| Formula | Space group | Method | Remark | Magnetization M [Bohr magnetons per atom] |
|---|---|---|---|---|
| CdPt<sub>3</sub>O<sub>6</sub> | Cmmm | r2SCAN+U | - | 0.0 |
| double perovskite Ca<sub>2</sub>AlTaO<sub>6</sub> | - | r2SCANh | - | 0.0 |
| ordered Hf<sub>0.875</sub>Ti<sub>0.125</sub>O<sub>2</sub> | P-1 | HSE06 hybrid DFT | - | 0.0 |
| Hf<sub>3</sub>Ir | I-42m | r2SCAN meta-GGA | the magnetic order is undecided | 0.1 |
| Y<sub>7</sub>Ru<sub>2</sub>Te<sub>2</sub> | Imm2 | HSE06 hybrid DFT | the magnetic order is undecided | 0.1 |
| SrPt<sub>2</sub> | Fd-3m | r2SCAN meta-GGA | - | 0.0 |
| SmMn<sub>6</sub>Ge<sub>6</sub> | P6/mmm | r2SCAN meta-GGA | 4f moments left out | 0.0 |
| orthorhombic Ba2SiO4 | Pnma | r2SCANh | - | 0.0 |
| Cd4O3Se | I-42m | r2SCAN meta-GGA | - | 0.0 |
| breathing pyrochlore CuInCr<sub>4</sub>S<sub>8</sub> | - | r2SCAN meta-GGA | - | 0.0 |
| wilhelmkleinite (ZnFe<sub>2</sub>(AsO<sub>4</sub>)<sub>2</sub>(OH)<sub>2</sub>) | - | r2SCAN+U | - | 0.0 |
| monoclinic nickel(II) tungstate | - | r2SCAN meta-GGA | - | 0.0 |
| SrPbO<sub>2</sub> | C2/c | r2SCAN meta-GGA | - | 0.0 |
| AlSbSe<sub>3</sub> | Cmc2<sub>1</sub> | HSE06+D3 | - | 0.0 |
| WMo<sub>2</sub>O<sub>6</sub> | P4<sub>2</sub>/mnm | r2SCAN+U | - | 0.0 |
| Cd<sub>3</sub>PCl<sub>3</sub> | Pm | r2SCAN meta-GGA | - | 0.0 |
| KGdCuO<sub>3</sub> | Immm | r2SCAN+U | - | 0.0 |
| Li3AgGa | P21/m | r2SCAN meta-GGA | - | 0.0 |
| Hf<sub>2</sub>ZrSi<sub>2</sub> | P4/mbm | r2SCAN meta-GGA | - | 0.0 |
| AgScSeS | R3m | r2SCAN meta-GGA | - | 0.0 |
| Ca<sub>3</sub>Ag<sub>4</sub>Al<sub>7</sub> | C2/m | r2SCAN meta-GGA | - | 0.0 |
| La3ZnSi3 | Imm2 | r2SCAN meta-GGA | - | 0.0 |
| monoclinic copper germanium sulfide | - | HSE06 hybrid DFT | - | 0.0 |
| Ca<sub>2</sub>Rh<sub>3</sub>Al | R-3m | r2SCAN meta-GGA | - | 0.0 |
| Ca<sub>3</sub>InN | Pm-3m | r2SCAN meta-GGA | - | 0.0 |
| Nb<sub>3</sub>Mo<sub>3</sub>SnGe | R3 | r2SCAN meta-GGA | - | 0.0 |
| Ca<sub>6</sub>ZrSe<sub>8</sub> | Fm-3m | r2SCAN meta-GGA | - | 0.0 |
| Sm2Sn2O7 | Fd-3m | r2SCAN meta-GGA | 4f moments left out | 0.0 |
| Sr2Cu6P5 | I4/mmm | r2SCAN meta-GGA | - | 0.0 |
| Cu2HgSnTe3Se | Cm, #8 | r2SCAN+rVV10 | - | 0.0 |
| pyroxene NaMnGe<sub>2</sub>O<sub>6</sub> | - | r2SCAN+U | - | 0.4 |
| MgInAlS<sub>4</sub> | P4<sub>1</sub>22 | r2SCAN+rVV10 | - | 0.0 |